Q: What does r²SCAN-D4/SMD//B3LYP-D4 with 12 explicit outer waters give for the reaction [Ce(C3H3O4)(H2O)7]³⁺ ⇌ [Ce(C3H3O4)(OH)(H2O)6]²⁺ + H⁺ in aqueous solution (ligand, in any protonation state: malonate) (remark: the same calculation in ωB97M-V/SMD missed its lab check; the method's mean absolute error on like measurements is 2.6 log units)?
A: The −log₁₀ Ka (T = 25 °C) is 1.0.

Q: What does r²SCAN-D4/SMD//B3LYP-D4 with 12 explicit outer waters give for the aqueous equilibrium [La(C6H5O7)(H2O)6] ⇌ [La(C6H5O7)(OH)(H2O)5]⁻ + H⁺ (ligand, in any protonation state: citrate) (remark: the same calculation in ωB97M-V/SMD missed its lab check; the method's mean absolute error on like measurements is 2.6 log units)?
A: The −log₁₀ Ka (T = 25 °C) is 10.3.

Q: What does ωB97M-V/SMD//B3LYP-D4 with 12 explicit outer waters plus a DLPNO-CCSD(T) correction found without them give for the acid dissociation [Sn(NH3)(H2O)4]²⁺ ⇌ [Sn(NH3)(OH)(H2O)2]⁺ + H2O + H⁺ in water (remark: the same calculation in ωB97M-V/SMD missed its lab check; the method's mean absolute error on like measurements is 1.9 log units)?
A: The −log₁₀ Ka (T = 25 °C) is 0.6.

Task: estimate the r²SCAN-D4/SMD//B3LYP-D4 with no outer waters and a literature proton hydration energy result for the formation of [Ca(C2O4)(OH)(H2O)6]⁻ from [Ca(C2O4)(H2O)6] and H2O in aqueous solution with release of H⁺ (ligand, in any protonation state: oxalate) (remark: the same calculation in ωB97M-V/SMD missed its lab check; the method's mean absolute error on like measurements is 4.0 log units).
Answer: −log₁₀ Ka (T = 25 °C) 18.4

Task: estimate the ωB97M-V/SMD//B3LYP-D4 with 12 explicit outer waters result for [Ru(CH2N5)(H2O)5]⁺(aq) = [Ru(CH2N5)(OH)(H2O)4](aq) + H⁺(aq) (ligand, in any protonation state: 5-aminotetrazolate) (remark: this method missed its lab check; the method's mean absolute error on like measurements is 1.6 log units).
Answer: −log₁₀ Ka (T = 25 °C) 7.8 and standard reaction Gibbs energy at 25 °C 44.6 kJ mol⁻¹

Q: What does ωB97M-V/SMD//B3LYP-D4 with 12 explicit outer waters give for [Cr(C2H4NO2)(H2O)4]²⁺(aq) ⇌ [Cr(C2H4NO2)(OH)(H2O)3]⁺(aq) + H⁺(aq) (ligand, in any protonation state: glycinate) (remark: this method missed its lab check; the method's mean absolute error on like measurements is 1.6 log units)?
A: The −log₁₀ Ka (T = 25 °C) is 3.2 and the standard reaction Gibbs energy at 25 °C is 18.3 kJ mol⁻¹.

Task: estimate the r²SCAN-D4/SMD//B3LYP-D4 with no outer waters and a literature proton hydration energy result for the acid dissociation [TeO(C2H3O2)(OH)4]⁻ ⇌ [TeO2(C2H3O2)(OH)3]²⁻ + H⁺ in aqueous solution (ligand, in any protonation state: acetate) (remark: the same calculation in ωB97M-V/SMD missed its lab check; the method's mean absolute error on like measurements is 4.0 log units).
Answer: −log₁₀ Ka (T = 25 °C) 14.2

Q: What does PBE0-D3(BJ)/SMD//B3LYP-D4 with no outer waters and a literature proton hydration energy give for the deprotonation of aqueous [Pb(C6H6O7)(H2O)5] to give [Pb(C6H5O7)(H2O)2]⁻, 3 H2O and H⁺ (ligand, in any protonation state: citrate) (remark: the same calculation in ωB97M-V/SMD missed its lab check; the method's mean absolute error on like measurements is 4.1 log units)?
A: The −log₁₀ Ka (T = 25 °C) is 1.4.

Q: What does ωB97M-V/SMD//B3LYP-D4 with 12 explicit outer waters give for [Ce(C2O4)(H2O)6]²⁺(aq) ⇌ [Ce(C2O4)(OH)(H2O)5]⁺(aq) + H⁺(aq) (ligand, in any protonation state: oxalate) (remark: this method missed its lab check; the method's mean absolute error on like measurements is 1.6 log units)?
A: The −log₁₀ Ka (T = 25 °C) is 5.7 and the standard reaction Gibbs energy at 25 °C is 32.6 kJ mol⁻¹.

Task: estimate the ωB97M-V/SMD//B3LYP-D4 with 12 explicit outer waters result for [Y(C6H4O2)(H2O)6]⁺(aq) = [Y(C6H4O2)(OH)(H2O)5](aq) + H⁺(aq) (ligand, in any protonation state: catecholate) (remark: this method missed its lab check; the method's mean absolute error on like measurements is 1.6 log units).
Answer: −log₁₀ Ka (T = 25 °C) 11.0 and standard reaction Gibbs energy at 25 °C 62.9 kJ mol⁻¹

Q: What does ωB97M-V/SMD//B3LYP-D4 with 12 explicit outer waters give for the acid dissociation [Sb(HO2)(OH)5]⁻ ⇌ [Sb(O2)(OH)5]²⁻ + H⁺ in aqueous solution (ligand, in any protonation state: peroxide) (remark: this method missed its lab check; the method's mean absolute error on like measurements is 1.6 log units)?
A: The −log₁₀ Ka (T = 25 °C) is 14.1 and the standard reaction Gibbs energy at 25 °C is 80.4 kJ mol⁻¹.

Q: What does PBE0-D3(BJ)/SMD//B3LYP-D4 with 12 explicit outer waters give for the acid dissociation [Mg(C6H4O2)(H2O)4] ⇌ [Mg(C6H4O2)(OH)(H2O)2]⁻ + H2O + H⁺ in aqueous solution (ligand, in any protonation state: catecholate) (remark: the same calculation in ωB97M-V/SMD missed its lab check; the method's mean absolute error on like measurements is 2.2 log units)?
A: The −log₁₀ Ka (T = 25 °C) is 10.7.

Q: What does DLPNO-CCSD(T)/CBS//B3LYP-D4 plus ωB97M-V/SMD solvation with no outer waters and a literature proton hydration energy give for the aqueous equilibrium [As(C2O4)(OH)] + H2O ⇌ [As(C2O4)(OH)2]⁻ + H⁺ (ligand, in any protonation state: oxalate) (remark: the same calculation in ωB97M-V/SMD missed its lab check; the method's mean absolute error on like measurements is 4.4 log units)?
A: The −log₁₀ Ka (T = 25 °C) is 5.4.

Task: estimate the LC-ωPBE-D3(BJ)/SMD//B3LYP-D4 with no outer waters and a literature proton hydration energy result for [Pd(CH3N5)(OH)(H2O)2]⁺(aq) = [Pd(CH2N5)(OH)(H2O)2](aq) + H⁺(aq) (ligand, in any protonation state: 5-aminotetrazolate) (remark: the same calculation in ωB97M-V/SMD missed its lab check; the method's mean absolute error on like measurements is 4.1 log units).
Answer: −log₁₀ Ka (T = 25 °C) 5.7

Task: estimate the PBE0-D3(BJ)/SMD//B3LYP-D4 with 12 explicit outer waters result for the acid dissociation [Bi(C2O4)(H2O)6]⁺ ⇌ [Bi(C2O4)(OH)(H2O)3] + 2 H2O + H⁺ in water (ligand, in any protonation state: oxalate) (remark: the same calculation in ωB97M-V/SMD missed its lab check; the method's mean absolute error on like measurements is 2.2 log units).
Answer: −log₁₀ Ka (T = 25 °C) 4.4

Q: What does PBE0-D3(BJ)/SMD//B3LYP-D4 with no outer waters and a literature proton hydration energy give for the acid dissociation [Au(C3H3O4)(OH)]⁻ ⇌ [Au(C3H2O4)(OH)]²⁻ + H⁺ in aqueous solution (ligand, in any protonation state: malonate) (remark: the same calculation in ωB97M-V/SMD missed its lab check; the method's mean absolute error on like measurements is 4.1 log units)?
A: The −log₁₀ Ka (T = 25 °C) is 11.1.

Task: estimate the PBE0-D3(BJ)/SMD//B3LYP-D4 with no outer waters and a literature proton hydration energy result for the aqueous deprotonation with ligand loss [Y(C2H6O7P2)(H2O)7]⁺ → [Y(C2H5O7P2)(H2O)6] + H2O + H⁺ (ligand, in any protonation state: 1-hydroxyethane-1,1-diphosphonate) (remark: the same calculation in ωB97M-V/SMD missed its lab check; the method's mean absolute error on like measurements is 4.1 log units).
Answer: −log₁₀ Ka (T = 25 °C) 4.0

Task: estimate the ωB97M-V/SMD//B3LYP-D4 with no outer waters and a literature proton hydration energy result for the acid dissociation [Zn(C10H13N2O8)]⁻ ⇌ [Zn(C10H12N2O8)]²⁻ + H⁺ in aqueous solution (ligand, in any protonation state: ethylenediaminetetraacetate) (remark: this method missed its lab check; the method's mean absolute error on like measurements is 4.1 log units).
Answer: −log₁₀ Ka (T = 25 °C) 1.5 and standard reaction Gibbs energy at 25 °C 8.6 kJ mol⁻¹

Task: estimate the r²SCAN-D4/SMD//B3LYP-D4 with 12 explicit outer waters result for the acid dissociation [Zn(C3H4N2)2(H2O)4]²⁺ ⇌ [Zn(C3H4N2)2(OH)(H2O)2]⁺ + H2O + H⁺ in water (ligand, in any protonation state: pyrazole) (remark: the same calculation in ωB97M-V/SMD missed its lab check; the method's mean absolute error on like measurements is 2.6 log units).
Answer: −log₁₀ Ka (T = 25 °C) 4.4

Task: estimate the r²SCAN-D4/SMD//B3LYP-D4 with no outer waters and a literature proton hydration energy result for the ionization of [Sn(H3SiO4)(OH)3(H2O)2] in water to its conjugate base [Sn(H3SiO4)(OH)4(H2O)]⁻ and H⁺ (ligand, in any protonation state: silicate) (remark: the same calculation in ωB97M-V/SMD missed its lab check; the method's mean absolute error on like measurements is 4.0 log units).
Answer: −log₁₀ Ka (T = 25 °C) 3.7

Q: What does ωB97M-V/C-PCM//B3LYP-D4 with no outer waters and a literature proton hydration energy give for the aqueous deprotonation with ligand loss [Fe(C3H3O4)(H2O)5]⁺ → [Fe(C3H2O4)(H2O)4] + H2O + H⁺ (ligand, in any protonation state: malonate) (remark: the same calculation in ωB97M-V/SMD missed its lab check)?
A: The −log₁₀ Ka (T = 25 °C) is 1.9.

Task: estimate the PBE0-D3(BJ)/SMD//B3LYP-D4 with no outer waters and a literature proton hydration energy result for the aqueous equilibrium [Y(C4H5O6)(H2O)6]²⁺ ⇌ [Y(C4H4O6)(H2O)5]⁺ + H2O + H⁺ (ligand, in any protonation state: L-tartrate) (remark: the same calculation in ωB97M-V/SMD missed its lab check; the method's mean absolute error on like measurements is 4.1 log units).
Answer: −log₁₀ Ka (T = 25 °C) 1.5

Q: What does PBE0-D3(BJ)/SMD//B3LYP-D4 with no outer waters and a literature proton hydration energy give for the acid dissociation [Sr(C6H6O7)(H2O)6] ⇌ [Sr(C6H5O7)(H2O)5]⁻ + H2O + H⁺ in aqueous solution (ligand, in any protonation state: citrate) (remark: the same calculation in ωB97M-V/SMD missed its lab check; the method's mean absolute error on like measurements is 4.1 log units)?
A: The −log₁₀ Ka (T = 25 °C) is 6.6.

Task: estimate the r²SCAN-D4/SMD//B3LYP-D4 with 12 explicit outer waters result for the aqueous deprotonation with ligand loss [Pt(C2HO4)(H2O)3]⁺ → [Pt(C2O4)(H2O)2] + H2O + H⁺ (ligand, in any protonation state: oxalate) (remark: the same calculation in ωB97M-V/SMD missed its lab check; the method's mean absolute error on like measurements is 2.6 log units).
Answer: −log₁₀ Ka (T = 25 °C) -5.2